Crystal  Case  Theory  Remark  Length of the newly formed Si–H bond in the product [Å]
Si(110), with one H on each top Si atom  etch step (*Si)SiF3 + HF(g) + H2O(g) → *SiH + H2O(g) + SiF4(g) (HF breaking the last Si-Si back bond, with H2O as the proton's relay; once the site has reacted with 2 HF), 1.25 nm² cell  r2SCAN+rVV10  may include the relief of strain in an etched pit  1.49